- gaseous AsH(NEtMe), name: (ethylmethylamido)hydridoarsenic: ωB97M-V//ωB97X-D3(BJ) (remark: not checked against measurements) EA_adiab 0.94 eV
- gaseous Ni(CO)3(NH3), name: amminetricarbonylnickel: PBE0-D3(BJ)//ωB97X-D3(BJ) (remark: not checked against measurements) adiabatic electron affinity (anion is a weakly bound complex of fragments) 0.82 eV, VDE (anion optimizes to a loose complex of fragments) 1.48 eV
- gaseous BCl2(OiPr), name: dichloro(isopropoxy)borane: ωB97M-V//ωB97X-D3(BJ) (remark: not checked against measurements; the ion is at best metastable; a dipole-bound anion wouldn't show in this basis) EA_adiab -0.39 eV
- gaseous PbH4, name: lead tetrahydride: ωB97M-V//ωB97X-D3(BJ) (remark: not checked against measurements; the ion is at best metastable) EA_adiab -0.15 eV, anion VDE 1.34 eV
- gaseous BMe(AsH3), name: (arsine)(methyl)boron: ωB97M-V//ωB97X-D3(BJ) (remark: not checked against measurements; a ground state's spin is unsure; the ion is at best metastable) EA_adiab 0.00 eV
- gaseous Ti(MeCp)I3, name: triiodo(methylcyclopentadienyl)titanium: ωB97M-V//ωB97X-D3(BJ) (remark: not checked against measurements; far from the other functionals) EA_adiab 2.89 eV
- gaseous OCH3, name: methoxy radical: r2SCAN-D4//ωB97X-D3(BJ) (remark: this method's mean absolute error is over its lab check's limit) EA_adiab 1.39 eV
- gaseous Ir(PMe3), name: (trimethylphosphine)iridium: PBE0-D3(BJ)//ωB97X-D3(BJ) (remark: not checked against measurements; a ground state's spin is unsure; more diffuse functions might bind the anion more; the ion is at best metastable) EA_adiab 0.07 eV, anion VDE 0.13 eV
- gaseous Al(iBu)Cl2, name: dichloro(isobutyl)aluminium: CCSD(T)//ωB97X-D3(BJ) (remark: not checked against measurements) EA_adiab 0.87 eV, anion VDE 1.94 eV
- gaseous Ru(PhEt)(C4H6), name: (butadiene)(ethylbenzene)ruthenium: PBE0-D3(BJ)//ωB97X-D3(BJ) (remark: not checked against measurements; the ion is at best metastable) EA_adiab -0.54 eV, anion VDE 0.29 eV
- gaseous CoF2(NH2), name: amidodifluorocobalt: ωB97M-V//ωB97X-D3(BJ) (remark: not checked against measurements; a structure keeps a stray imaginary mode) EA_adiab 2.94 eV
- gaseous Co(CO)(NO)(CNMe), name: carbonyl(methyl isocyanide)(nitrosyl)cobalt: ωB97M-V//ωB97X-D3(BJ) (remark: not checked against measurements; the double hybrid and the other functionals disagree; spin-contaminated) EA_adiab 0.97 eV, anion VDE 1.75 eV
- gaseous TiF2Cl, name: chlorodifluorotitanium: PBE0-D3(BJ)//ωB97X-D3(BJ) (remark: not checked against measurements; a ground state's spin is unsure) EA_adiab 1.41 eV, anion VDE 1.91 eV
- gaseous C2F5I, name: pentafluoroiodoethane: r2SCAN-D4//ωB97X-D3(BJ) (remark: not checked against measurements) EA_adiab 1.58 eV, anion VDE 2.79 eV
- gaseous HfCp2(OMe), name: bis(cyclopentadienyl)(methoxo)hafnium: ωB97M-V//ωB97X-D3(BJ) (remark: not checked against measurements; more diffuse functions might bind the anion more; the ion is at best metastable) EA_adiab -0.05 eV, anion VDE 0.03 eV
- gaseous (SiMeCl2)2, name: 1,1,2,2-tetrachloro-1,2-dimethyldisilane: PBE0-D3(BJ)//ωB97X-D3(BJ) (remark: this method's mean absolute error is over its lab check's limit) EA_adiab 0.66 eV
- gaseous PhCHO, name: benzaldehyde: PBE0-D3(BJ)//ωB97X-D3(BJ) (remark: this method's mean absolute error is over its lab check's limit) EA_adiab 0.52 eV
- gaseous GaO, name: gallium monoxide: ωB97M-V//ωB97X-D3(BJ) EA_adiab 2.51 eV
- gaseous HfEt(NMe2), name: (dimethylamido)(ethyl)hafnium: ωB97M-V//ωB97X-D3(BJ) (remark: not checked against measurements; the spin-orbit correction may lower a closed shell slightly too much; more diffuse functions might bind the anion more) EA_adiab 0.11 eV
- gaseous SiH(CF3), name: hydrido(trifluoromethyl)silicon: r2SCAN-D4//ωB97X-D3(BJ) (remark: this method's mean absolute error is over its lab check's limit) EA_adiab 2.01 eV
- gaseous SiMe3(O2CH), name: (formato)trimethylsilane: r2SCAN-D4//ωB97X-D3(BJ) (remark: not checked against measurements; the ion is at best metastable) EA_adiab -0.76 eV, anion VDE 1.35 eV
- gaseous Ni(CO)2(NCMe), name: (acetonitrile)dicarbonylnickel: B2GP-PLYP-D3(BJ)//ωB97X-D3(BJ) (remark: not checked against measurements) EA_adiab 0.27 eV, anion VDE 1.06 eV
- gaseous SiMe2Et, name: ethyldimethylsilicon: r2SCAN-D4//ωB97X-D3(BJ) (remark: this method's mean absolute error is over its lab check's limit) EA_adiab 0.74 eV
- gaseous CH2CHO, name: vinoxy radical: ωB97M-V//ωB97X-D3(BJ) EA_adiab 1.78 eV
- gaseous Ru(MeCp)H, name: hydrido(methylcyclopentadienyl)ruthenium: ωB97M-V//ωB97X-D3(BJ) (remark: not checked against measurements; a ground state's spin is unsure) EA_adiab 0.52 eV, anion VDE 0.71 eV
- gaseous TaCl3(NMe2), name: trichloro(dimethylamido)tantalum: B2GP-PLYP-D3(BJ)//ωB97X-D3(BJ) (remark: not checked against measurements; a ground state's spin is unsure) EA_adiab 1.00 eV, anion VDE 1.58 eV
- gaseous ZnPh2, name: diphenylzinc: PBE0-D3(BJ)//ωB97X-D3(BJ) (remark: not checked against measurements; the ion is at best metastable) EA_adiab 0.01 eV, anion VDE 0.97 eV
- gaseous SiMePh, name: methyl(phenyl)silicon: ωB97M-V//ωB97X-D3(BJ) (remark: not checked against measurements) EA_adiab 0.77 eV
- gaseous Zr(MeCp)(OMe), name: methoxo(methylcyclopentadienyl)zirconium: B2GP-PLYP-D3(BJ)//ωB97X-D3(BJ) (remark: not checked against measurements; a ground state's spin is unsure; spin-contaminated) EA_adiab 0.22 eV, anion VDE 0.21 eV
- gaseous TaHCl2, name: dichlorohydridotantalum: PBE0-D3(BJ)//ωB97X-D3(BJ) (remark: not checked against measurements; a ground state's spin is unsure) EA_adiab 1.14 eV, anion VDE 1.55 eV
- gaseous TiCl2(NSi2H6), name: dichloro(disilylamido)titanium: ωB97M-V//ωB97X-D3(BJ) (remark: not checked against measurements) EA_adiab 1.92 eV
- gaseous MgMe(NH2), name: amido(methyl)magnesium: r2SCAN-D4//ωB97X-D3(BJ) (remark: not checked against measurements; the ion is at best metastable) EA_adiab 0.25 eV, anion VDE 0.66 eV